1. amorphous mixed oxide of indium, gallium and zinc in the atomic proportions 1:2:1, O atom (neighbours Ga at 1.88 Å (which has 4 O), In at 2.07 Å (4 O), Zn at 2.09 Å (4 O), Ga at 2.11 Å (5 O); 2.47 Å from the defect) at an O vacancy (charge +2; the missing O was bonded to 2 In, 1 Ga and 1 Zn; nearest metals Ga at 2.1 Å, In at 2.3 Å, Zn at 2.6 Å, In at 3.1 Å and Zn at 3.3 Å), broadening of 1 eV, energy axis shifted so the ZnO peak matches experiment: r²SCAN with half a core hole (remark: such values missed their lab check; a learned potential made the glass) O K-edge absorption onset at a cross section of 0.25 Mb 532.02 eV, normalized first moment of the O K-edge XAS spectrum over 528–548 eV 538.94 eV, 1st peak energy in O K-XANES (of 4 peaks) 535.4 eV, O K-edge XAS peak position (peak 2 of 4) 537.5 eV, O K-edge absorption peak energy (3rd of 4 peaks) 540.8 eV, oxygen K-edge absorption peak energy (4th of 4 peaks) 545.1 eV
2. amorphous gallium-zinc oxide (2:1 Ga:Zn), O atom (neighbours Ga at 1.83 Å (which has 4 O), Ga at 1.93 Å (4 O), Ga at 2.11 Å (5 O); 1.51 Å from the defect) at an O vacancy (charge +2; the missing O was bonded to 3 Ga; nearest metals Ga at 1.9 Å, Ga at 1.9 Å, Ga at 2.1 Å, Ga at 3.2 Å and Zn at 3.5 Å), broadening of 1 eV, energy axis shifted so the ZnO peak matches experiment: r²SCAN with a full core hole (remark: such values missed their lab check; a learned potential made the glass; includes a lasting rearrangement of the glass) O K-edge absorption onset at a cross section of 0.25 Mb 532.51 eV, normalized first moment of the O K-edge XAS spectrum over 528–548 eV 538.37 eV, 1st peak energy in O K-XANES (of 2 peaks) 534.1 eV, O K-edge XAS peak position (peak 2 of 2) 538.7 eV
3. amorphous mixed oxide of indium, gallium and zinc in the atomic proportions 2:3:1, O atom (neighbours Zn at 1.96 Å (which has 4 O), In at 2.11 Å (5 O), In at 2.23 Å (6 O), In at 2.46 Å (5 O); 2.14 Å from the defect) at an O vacancy (charge +2; the missing O was bonded to 2 In and 1 Ga; nearest metals In at 1.7 Å, Ga at 2.1 Å, In at 2.5 Å, Ga at 2.8 Å and Zn at 3.0 Å), broadening of 1 eV, energy axis shifted so the ZnO peak matches experiment: LAK with a full core hole on r²SCAN geometries (remark: such values missed their lab check; a learned potential made the glass; includes a lasting rearrangement of the glass) O K-edge absorption onset at a cross section of 0.25 Mb 531.36 eV, normalized first moment of the O K-edge XAS spectrum over 528–548 eV 538.09 eV, 1st peak energy in O K-XANES (of 2 peaks) 532.5 eV, O K-edge XAS peak position (peak 2 of 2) 538.3 eV
4. low-density amorphous structure of InGaZnO4 at 5.24 grams per cubic centimetre, O atom (neighbours Ga at 1.80 Å (which has 4 O), Zn at 1.92 Å (4 O), Zn at 1.92 Å (4 O)), no defects, quench #8, broadening = 1 eV, energy calibrated to expt. ZnO peak: r²SCAN with half a core hole (remark: such values missed their lab check; a learned potential made the glass) O K-edge absorption onset at a cross section of 0.25 Mb 532.28 eV, normalized first moment of the O K-edge XAS spectrum over 528–548 eV 539.27 eV, 1st peak energy in O K-XANES (of 3 peaks) 536.2 eV, O K-edge XAS peak position (peak 2 of 3) 539.5 eV, O K-edge absorption peak energy (3rd of 3 peaks) 542.2 eV
5. amorphous mixed oxide of indium, gallium and zinc in the atomic proportions 1:4:1, O atom (neighbours Ga at 1.87 Å (which has 4 O), Ga at 2.04 Å (6 O), In at 2.08 Å (5 O)), no defects, quench #2, broadening = 1 eV, energy calibrated to expt. ZnO peak: r²SCAN with a full core hole (remark: such values missed their lab check; a learned potential made the glass) O K-edge absorption onset at a cross section of 0.25 Mb 531.97 eV, normalized first moment of the O K-edge XAS spectrum over 528–548 eV 538.49 eV, 1st peak energy in O K-XANES (of 3 peaks) 535.4 eV, O K-edge XAS peak position (peak 2 of 3) 539.0 eV, O K-edge absorption peak energy (3rd of 3 peaks) 543.9 eV
6. amorphous Ga-Zn oxide (Ga:Zn = 1:5), O atom (neighbours Zn at 1.93 Å (which has 4 O), Zn at 1.97 Å (4 O), Zn at 2.02 Å (4 O), Zn at 2.05 Å (4 O)), defect-free, quenched sample 2, 1 eV broadening, energy scale calibrated to ZnO's measured peak: LAK with a full core hole on r²SCAN geometries (remark: such values missed their lab check; a learned potential made the glass) O K-edge absorption onset at a cross section of 0.25 Mb 532.22 eV, normalized first moment of the O K-edge XAS spectrum over 528–548 eV 538.26 eV, 1st peak energy in O K-XANES (of 2 peaks) 535.0 eV, O K-edge XAS peak position (peak 2 of 2) 544.1 eV
7. amorphous mixed oxide of indium, gallium and zinc in the atomic proportions 2:1:3, O atom (neighbours Ga at 1.81 Å (which has 4 O), Zn at 2.03 Å (4 O), In at 2.07 Å (5 O)), no defects, quench #7, broadening = 1 eV, energy calibrated to expt. ZnO peak: r²SCAN with a full core hole (remark: such values missed their lab check; a learned potential made the glass) O K-edge absorption onset at a cross section of 0.25 Mb 531.76 eV, normalized first moment of the O K-edge XAS spectrum over 528–548 eV 538.73 eV, 1st peak energy in O K-XANES (of 3 peaks) 533.2 eV, O K-edge XAS peak position (peak 2 of 3) 537.1 eV, O K-edge absorption peak energy (3rd of 3 peaks) 540.1 eV
8. amorphous In-Ga oxide (In:Ga = 3:1), O atom (neighbours Ga at 1.86 Å (which has 4 O), In at 2.09 Å (5 O), In at 2.22 Å (5 O); 2.57 Å from the defect) at an O vacancy (charge 0; the missing O was bonded to 3 In and 1 Ga; nearest metals Ga at 1.6 Å, In at 2.0 Å, In at 2.3 Å, In at 2.7 Å and Ga at 3.4 Å), 1 eV broadening, energy scale calibrated to ZnO's measured peak: LAK with a full core hole on r²SCAN geometries (remark: such values missed their lab check; a learned potential made the glass; it may ionize in a larger cell) O K-edge absorption onset at a cross section of 0.25 Mb 531.34 eV, normalized first moment of the O K-edge XAS spectrum over 528–548 eV 537.94 eV, 1st peak energy in O K-XANES (of 3 peaks) 534.0 eV, O K-edge XAS peak position (peak 2 of 3) 536.5 eV, O K-edge absorption peak energy (3rd of 3 peaks) 540.5 eV
9. amorphous In-Ga-Zn oxide (In:Ga:Zn = 2:2:1), O atom (neighbours Ga at 1.97 Å (which has 5 O), In at 2.17 Å (5 O), In at 2.32 Å (5 O), In at 2.33 Å (5 O)), defect-free, quenched sample 6, 1 eV broadening, energy scale calibrated to ZnO's measured peak: r²SCAN with half a core hole (remark: such values missed their lab check; a learned potential made the glass) O K-edge absorption onset at a cross section of 0.25 Mb 531.54 eV, normalized first moment of the O K-edge XAS spectrum over 528–548 eV 538.27 eV, 1st peak energy in O K-XANES (of 3 peaks) 533.0 eV, O K-edge XAS peak position (peak 2 of 3) 535.2 eV, O K-edge absorption peak energy (3rd of 3 peaks) 537.4 eV
10. amorphous mixed oxide of indium, gallium and zinc in the atomic proportions 3:2:1, O atom (neighbours Ga at 1.82 Å (which has 4 O), In at 2.09 Å (6 O), In at 2.14 Å (6 O)), no defects, quench #4, broadening = 1 eV, energy calibrated to expt. ZnO peak: r²SCAN with a full core hole (remark: such values missed their lab check; a learned potential made the glass) O K-edge absorption onset at a cross section of 0.25 Mb 531.79 eV, normalized first moment of the O K-edge XAS spectrum over 528–548 eV 538.39 eV, 1st peak energy in O K-XANES (of 2 peaks) 533.5 eV, O K-edge XAS peak position (peak 2 of 2) 538.9 eV
11. amorphous indium-gallium oxide (1:2 In:Ga), O atom (neighbours Ga at 1.84 Å (which has 5 O), Ga at 1.88 Å (5 O), In at 2.04 Å (5 O)), no defects, quench #1, broadening = 1 eV, energy calibrated to expt. ZnO peak: r²SCAN with a full core hole (remark: such values missed their lab check; a learned potential made the glass) O K-edge absorption onset at a cross section of 0.25 Mb 532.05 eV, normalized first moment of the O K-edge XAS spectrum over 528–548 eV 539.23 eV, 1st peak energy in O K-XANES (of 3 peaks) 534.1 eV, O K-edge XAS peak position (peak 2 of 3) 538.8 eV, O K-edge absorption peak energy (3rd of 3 peaks) 547.0 eV
12. amorphous gallium-zinc oxide (5:1 Ga:Zn), O atom (neighbours Ga at 1.80 Å (which has 4 O), Ga at 1.81 Å (4 O); 3.35 Å from the defect) at an O vacancy (charge 0; the missing O was bonded to 3 Ga; nearest metals Ga at 1.5 Å, Ga at 1.7 Å, Ga at 2.4 Å, Ga at 3.1 Å and Ga at 3.4 Å), broadening of 1 eV, energy axis shifted so the ZnO peak matches experiment: r²SCAN with half a core hole (remark: such values missed their lab check; a learned potential made the glass) O K-edge absorption onset at a cross section of 0.25 Mb 531.93 eV, normalized first moment of the O K-edge XAS spectrum over 528–548 eV 538.60 eV, 1st peak energy in O K-XANES (of 2 peaks) 535.8 eV, O K-edge XAS peak position (peak 2 of 2) 538.1 eV
13. amorphous In-Zn oxide (In:Zn = 1:5), O atom (neighbours Zn at 1.93 Å (which has 3 O), Zn at 1.94 Å (4 O), Zn at 2.01 Å (4 O), Zn at 2.13 Å (4 O); 1.95 Å from the defect) at an O vacancy (charge +2; the missing O was bonded to 4 Zn; nearest metals Zn at 2.1 Å, Zn at 2.4 Å, Zn at 2.5 Å, Zn at 3.1 Å and Zn at 3.2 Å), 1 eV broadening, energy scale calibrated to ZnO's measured peak: r²SCAN with a full core hole (remark: such values missed their lab check; a learned potential made the glass; includes a lasting rearrangement of the glass) O K-edge absorption onset at a cross section of 0.25 Mb 532.10 eV, normalized first moment of the O K-edge XAS spectrum over 528–548 eV 538.63 eV, 1st peak energy in O K-XANES (of 2 peaks) 533.8 eV, O K-edge XAS peak position (peak 2 of 2) 544.5 eV
14. amorphous indium-zinc oxide (1:3 In:Zn), mean spectrum of 8 random O atoms, no defects, quench #5, broadening = 1 eV, energy calibrated to expt. ZnO peak: r²SCAN with a full core hole (remark: such values missed their lab check; a learned potential made the glass) O K-edge absorption onset at a cross section of 0.25 Mb 531.89 eV, normalized first moment of the O K-edge XAS spectrum over 528–548 eV 538.56 eV, E_peak of the O K-edge absorption (single peak) 534.2 eV
15. amorphous In-Ga-Zn oxide (In:Ga:Zn = 3:1:2), O atom (of those within 4 Å) whose 1s level changes most at an O vacancy (charge +2): r²SCAN with a full core hole (remark: such values missed their lab check; a learned potential made the glass; some sites aren't minima in HSE06; some sites include a lasting rearrangement of the glass) O K-edge XAS onset energy averaged over the 3 sites coordinated by 3 In (at a cross section of 0.25 Mb, broadened by 1 eV, aligned to the experimental ZnO peak) 530.73 eV, ⟨E_onset⟩ of the O K edge (mean of 3 sites coordinated to 1 In + 1 Ga + 1 Zn, σ_abs = 0.25 Mb, broadening 1 eV, aligned to exp. ZnO peak) 531.85 eV, centre of gravity of the oxygen K-edge absorption spectrum over 528–548 eV, with 1 eV broadening and calibration to the measured peak of ZnO, averaged across 29 sites 538.39 eV, spectral centre of mass of the O K-edge absorption (528 to 548 eV, 1 eV smearing, calibrated using the measured peak of ZnO, minimum among 29 sites) 537.82 eV, centroid energy E_c of the O K-edge X-ray absorption spectrum (integration window 528–548 eV, 1 eV broadening, measured ZnO peak as energy calibrant, largest value for 29 sites) 538.94 eV, 1σ scatter in the centre of gravity of the oxygen K-edge absorption among 29 sites 0.25 eV
16. amorphous mixed oxide of indium, gallium and zinc in the atomic proportions 2:1:1, O atom (of a hydroxyl; neighbours Ga at 1.89 Å (which has 4 O), Zn at 2.17 Å (5 O), In at 2.19 Å (5 O); H at 1.012 Å; 1.01 Å from the defect) at interstitial H (charge +1; as a hydroxyl; nearest metals Ga at 2.5 Å, In at 2.6 Å, In at 2.6 Å, Zn at 2.8 Å and In at 2.9 Å), broadening of 1 eV, energy axis shifted so the ZnO peak matches experiment: LAK with a full core hole on r²SCAN geometries (remark: such values missed their lab check; a learned potential made the glass) O K-edge absorption onset at a cross section of 0.25 Mb 533.84 eV, normalized first moment of the O K-edge XAS spectrum over 528–548 eV 539.95 eV, 1st peak energy in O K-XANES (of 2 peaks) 535.7 eV, O K-edge XAS peak position (peak 2 of 2) 539.6 eV
17. amorphous indium-zinc oxide (5:1 In:Zn), O atom (neighbours In at 2.14 Å (which has 6 O), In at 2.21 Å (5 O), In at 2.27 Å (5 O), In at 2.36 Å (5 O); 1.92 Å from the defect) at an O vacancy (charge +2; the missing O was bonded to 2 In and 1 Zn; nearest metals In at 1.9 Å, Zn at 2.0 Å, In at 2.2 Å, In at 3.0 Å and In at 3.2 Å), broadening of 1 eV, energy axis shifted so the ZnO peak matches experiment: r²SCAN with a full core hole (remark: such values missed their lab check; a learned potential made the glass; the structure isn't a minimum in HSE06) O K-edge absorption onset at a cross section of 0.25 Mb 531.47 eV, normalized first moment of the O K-edge XAS spectrum over 528–548 eV 537.85 eV, 1st peak energy in O K-XANES (of 2 peaks) 533.1 eV, O K-edge XAS peak position (peak 2 of 2) 539.0 eV
18. amorphous mixed oxide of indium, gallium and zinc in the atomic proportions 4:1:1, O atom (neighbours Zn at 1.99 Å (which has 4 O), In at 2.14 Å (5 O), In at 2.23 Å (6 O), In at 2.34 Å (6 O)), no defects, quench #6, broadening = 1 eV, energy calibrated to expt. ZnO peak: r²SCAN with half a core hole (remark: such values missed their lab check; a learned potential made the glass) O K-edge absorption onset at a cross section of 0.25 Mb 531.27 eV, normalized first moment of the O K-edge XAS spectrum over 528–548 eV 538.19 eV, 1st peak energy in O K-XANES (of 4 peaks) 533.3 eV, O K-edge XAS peak position (peak 2 of 4) 536.8 eV, O K-edge absorption peak energy (3rd of 4 peaks) 538.8 eV, oxygen K-edge absorption peak energy (4th of 4 peaks) 544.1 eV
19. amorphous mixed oxide of indium, gallium and zinc in the atomic proportions 1:3:6, random O atom, pristine structure: r²SCAN with a full core hole (remark: such values missed their lab check; a learned potential made the glass) ⟨E_onset⟩ of O K-edge XAS over the 6 sites bound to 1 In and 3 Zn (σ = 0.25 Mb, 1 eV smearing, energy scale set by the measured ZnO peak) 531.95 eV, O K-edge XAS onset energy averaged over the 3 sites coordinated by 4 Zn (at a cross section of 0.25 Mb, broadened by 1 eV, aligned to the experimental ZnO peak) 532.24 eV, centre of gravity of the oxygen K-edge absorption spectrum over 528–548 eV, with 1 eV broadening and calibration to the measured peak of ZnO, averaged across 64 sites 538.59 eV, spectral centre of mass of the O K-edge absorption (528 to 548 eV, 1 eV smearing, calibrated using the measured peak of ZnO, minimum among 64 sites) 538.13 eV, centroid energy E_c of the O K-edge X-ray absorption spectrum (integration window 528–548 eV, 1 eV broadening, measured ZnO peak as energy calibrant, largest value for 64 sites) 539.15 eV, 1σ scatter in the centre of gravity of the oxygen K-edge absorption among 64 sites 0.19 eV
20. amorphous In-Ga-Zn oxide (In:Ga:Zn = 5:1:6), O atom (neighbours In at 2.11 Å (which has 5 O), In at 2.17 Å (5 O), In at 2.20 Å (5 O)), defect-free, quenched sample 6, 1 eV broadening, energy scale calibrated to ZnO's measured peak: r²SCAN with a full core hole (remark: such values missed their lab check; a learned potential made the glass) O K-edge absorption onset at a cross section of 0.25 Mb 531.17 eV, normalized first moment of the O K-edge XAS spectrum over 528–548 eV 538.20 eV, 1st peak energy in O K-XANES (of 3 peaks) 532.7 eV, O K-edge XAS peak position (peak 2 of 3) 537.1 eV, O K-edge absorption peak energy (3rd of 3 peaks) 544.4 eV
21. amorphous In-Zn oxide (In:Zn = 2:1), O atom (neighbours In at 2.07 Å (which has 5 O), In at 2.14 Å (6 O), In at 2.20 Å (6 O)), defect-free, quenched sample 5, 1 eV broadening, energy scale calibrated to ZnO's measured peak: r²SCAN with a full core hole (remark: such values missed their lab check; a learned potential made the glass) O K-edge absorption onset at a cross section of 0.25 Mb 530.94 eV, normalized first moment of the O K-edge XAS spectrum over 528–548 eV 538.20 eV, 1st peak energy in O K-XANES (of 2 peaks) 533.2 eV, O K-edge XAS peak position (peak 2 of 2) 538.6 eV
22. amorphous gallium-zinc oxide (1:2 Ga:Zn), O atom (neighbours Zn at 1.90 Å (which has 4 O), Ga at 1.97 Å (5 O), Zn at 2.02 Å (4 O), Zn at 2.24 Å (4 O)), no defects, quench #2, broadening = 1 eV, energy calibrated to expt. ZnO peak: r²SCAN with half a core hole (remark: such values missed their lab check; a learned potential made the glass) O K-edge absorption onset at a cross section of 0.25 Mb 532.05 eV, normalized first moment of the O K-edge XAS spectrum over 528–548 eV 538.62 eV, 1st peak energy in O K-XANES (of 2 peaks) 534.5 eV, O K-edge XAS peak position (peak 2 of 2) 541.7 eV
23. amorphous Ga2O3, O atom (neighbours Ga at 1.81 Å (which has 4 O), Ga at 1.89 Å (5 O), Ga at 1.94 Å (5 O)), defect-free, quenched sample 5, 1 eV broadening, energy scale calibrated to ZnO's measured peak: LAK with a full core hole on r²SCAN geometries (remark: such values missed their lab check; a learned potential made the glass) O K-edge absorption onset at a cross section of 0.25 Mb 532.18 eV, normalized first moment of the O K-edge XAS spectrum over 528–548 eV 539.20 eV, 1st peak energy in O K-XANES (of 4 peaks) 534.2 eV, O K-edge XAS peak position (peak 2 of 4) 537.3 eV, O K-edge absorption peak energy (3rd of 4 peaks) 540.7 eV, oxygen K-edge absorption peak energy (4th of 4 peaks) 546.9 eV
24. amorphous In-Zn oxide (In:Zn = 1:1), O atom (neighbours Zn at 1.96 Å (which has 4 O), Zn at 2.02 Å (4 O), In at 2.24 Å (5 O), In at 2.26 Å (6 O)), defect-free, quenched sample 6, 1 eV broadening, energy scale calibrated to ZnO's measured peak: r²SCAN with half a core hole (remark: such values missed their lab check; a learned potential made the glass) O K-edge absorption onset at a cross section of 0.25 Mb 531.75 eV, normalized first moment of the O K-edge XAS spectrum over 528–548 eV 538.39 eV, 1st peak energy in O K-XANES (of 3 peaks) 534.2 eV, O K-edge XAS peak position (peak 2 of 3) 536.0 eV, O K-edge absorption peak energy (3rd of 3 peaks) 537.9 eV
25. amorphous indium-gallium oxide (1:1 In:Ga), hydroxyl's O at interstitial H (charge +1): r²SCAN with a full core hole (remark: such values missed their lab check; a learned potential made the glass; some sites include a lasting rearrangement of the glass) O K-edge XAS onset energy averaged over the 5 sites coordinated by 3 In (at a cross section of 0.25 Mb, broadened by 1 eV, aligned to the experimental ZnO peak) 533.34 eV, ⟨E_onset⟩ of O K-edge XAS over the 9 sites bound to 1 In and 1 Ga (σ = 0.25 Mb, 1 eV smearing, energy scale set by the measured ZnO peak) 533.18 eV, centre of gravity of the oxygen K-edge absorption spectrum over 528–548 eV, with 1 eV broadening and calibration to the measured peak of ZnO, averaged across 32 sites 539.52 eV, spectral centre of mass of the O K-edge absorption (528 to 548 eV, 1 eV smearing, calibrated using the measured peak of ZnO, minimum among 32 sites) 538.71 eV, centroid energy E_c of the O K-edge X-ray absorption spectrum (integration window 528–548 eV, 1 eV broadening, measured ZnO peak as energy calibrant, largest value for 32 sites) 540.04 eV, 1σ scatter in the centre of gravity of the oxygen K-edge absorption among 32 sites 0.31 eV
26. amorphous In-Ga oxide (In:Ga = 2:1), O atom (neighbours Ga at 1.89 Å (which has 4 O), Ga at 1.89 Å (4 O), In at 2.27 Å (5 O), In at 2.47 Å (6 O)), defect-free, quenched sample 1, 1 eV broadening, energy scale calibrated to ZnO's measured peak: r²SCAN with a full core hole (remark: such values missed their lab check; a learned potential made the glass) O K-edge absorption onset at a cross section of 0.25 Mb 532.78 eV, normalized first moment of the O K-edge XAS spectrum over 528–548 eV 538.14 eV, 1st peak energy in O K-XANES (of 3 peaks) 534.5 eV, O K-edge XAS peak position (peak 2 of 3) 536.7 eV, O K-edge absorption peak energy (3rd of 3 peaks) 544.5 eV
27. amorphous In-Ga-Zn oxide (In:Ga:Zn = 10:1:1), O atom (of a hydroxyl; neighbours In at 2.14 Å (which has 6 O), In at 2.25 Å (6 O), In at 2.30 Å (6 O); H at 0.989 Å; 0.99 Å from the defect) at interstitial H (charge +1; as a hydroxyl; nearest metals In at 2.4 Å, In at 2.6 Å, In at 2.7 Å, In at 2.8 Å and In at 3.1 Å), 1 eV broadening, energy scale calibrated to ZnO's measured peak: LAK with a full core hole on r²SCAN geometries (remark: such values missed their lab check; a learned potential made the glass) O K-edge absorption onset at a cross section of 0.25 Mb 533.42 eV, normalized first moment of the O K-edge XAS spectrum over 528–548 eV 539.44 eV, 1st peak energy in O K-XANES (of 3 peaks) 536.2 eV, O K-edge XAS peak position (peak 2 of 3) 538.7 eV, O K-edge absorption peak energy (3rd of 3 peaks) 540.8 eV
28. amorphous Ga-Zn oxide (Ga:Zn = 1:1), O atom (neighbours Ga at 1.93 Å (which has 4 O), Zn at 1.94 Å (4 O), Ga at 2.00 Å (3 O), Zn at 2.07 Å (4 O); 1.7 Å from the defect) at an O vacancy (charge 0; the missing O was bonded to 2 Ga and 1 Zn; nearest metals Ga at 1.4 Å, Zn at 1.8 Å, Ga at 2.0 Å, Zn at 3.1 Å and Zn at 3.2 Å), 1 eV broadening, energy scale calibrated to ZnO's measured peak: LAK with a full core hole on r²SCAN geometries (remark: such values missed their lab check; a learned potential made the glass) O K-edge absorption onset at a cross section of 0.25 Mb 532.30 eV, normalized first moment of the O K-edge XAS spectrum over 528–548 eV 538.94 eV, 1st peak energy in O K-XANES (of 3 peaks) 533.5 eV, O K-edge XAS peak position (peak 2 of 3) 536.4 eV, O K-edge absorption peak energy (3rd of 3 peaks) 542.0 eV
29. amorphous mixed oxide of indium, gallium and zinc in the atomic proportions 1:3:2, O atom (neighbours Ga at 1.86 Å (which has 5 O), In at 2.03 Å (5 O), In at 2.20 Å (6 O)), no defects, quench #5, broadening = 1 eV, energy calibrated to expt. ZnO peak: r²SCAN with half a core hole (remark: such values missed their lab check; a learned potential made the glass) O K-edge absorption onset at a cross section of 0.25 Mb 531.51 eV, normalized first moment of the O K-edge XAS spectrum over 528–548 eV 539.06 eV, 1st peak energy in O K-XANES (of 4 peaks) 534.2 eV, O K-edge XAS peak position (peak 2 of 4) 538.7 eV, O K-edge absorption peak energy (3rd of 4 peaks) 540.8 eV, oxygen K-edge absorption peak energy (4th of 4 peaks) 547.3 eV
30. amorphous In2O3 (a-In2O3), O atom (neighbours In at 2.10 Å (which has 5 O), In at 2.15 Å (5 O), In at 2.17 Å (6 O), In at 2.18 Å (6 O)), no defects, quench #6, broadening = 1 eV, energy calibrated to expt. ZnO peak: LAK with a full core hole on r²SCAN geometries (remark: such values missed their lab check; a learned potential made the glass) O K-edge absorption onset at a cross section of 0.25 Mb 531.81 eV, normalized first moment of the O K-edge XAS spectrum over 528–548 eV 538.61 eV, 1st peak energy in O K-XANES (of 4 peaks) 533.3 eV, O K-edge XAS peak position (peak 2 of 4) 538.7 eV, O K-edge absorption peak energy (3rd of 4 peaks) 540.9 eV, oxygen K-edge absorption peak energy (4th of 4 peaks) 546.3 eV
31. amorphous In-Ga oxide (In:Ga = 1:5), O atom (neighbours Ga at 1.82 Å (which has 4 O), Ga at 1.97 Å (4 O), In at 2.10 Å (5 O); 2.28 Å from the defect) at an O vacancy (charge +2; the missing O was bonded to 1 In and 2 Ga; nearest metals Ga at 2.2 Å, In at 2.3 Å, Ga at 2.7 Å, Ga at 2.9 Å and Ga at 3.3 Å), 1 eV broadening, energy scale calibrated to ZnO's measured peak: r²SCAN with half a core hole (remark: such values missed their lab check; a learned potential made the glass) O K-edge absorption onset at a cross section of 0.25 Mb 531.88 eV, normalized first moment of the O K-edge XAS spectrum over 528–548 eV 538.83 eV, 1st peak energy in O K-XANES (of 2 peaks) 534.8 eV, O K-edge XAS peak position (peak 2 of 2) 539.3 eV
32. amorphous mixed oxide of indium, gallium and zinc in the atomic proportions 1:1:4, O atom (neighbours Ga at 1.86 Å (which has 4 O), Zn at 2.07 Å (5 O), Zn at 2.09 Å (4 O), In at 2.25 Å (5 O)), no defects, quench #5, broadening = 1 eV, energy calibrated to expt. ZnO peak: r²SCAN with half a core hole (remark: such values missed their lab check; a learned potential made the glass) O K-edge absorption onset at a cross section of 0.25 Mb 531.91 eV, normalized first moment of the O K-edge XAS spectrum over 528–548 eV 538.92 eV, 1st peak energy in O K-XANES (of 4 peaks) 535.2 eV, O K-edge XAS peak position (peak 2 of 4) 537.3 eV, O K-edge absorption peak energy (3rd of 4 peaks) 542.0 eV, oxygen K-edge absorption peak energy (4th of 4 peaks) 546.8 eV